Calculations on C16H12FeN8 (space group C2/c, monoclinic) with r2SCAN+rVV10 yield an effective mass of holes in the c direction of 4.4 mₑ.